Formula, Symmetry, Theory, Formation energy [eV/atom]
Al4Ga3Sb5As2, R3m, PW91, -0.24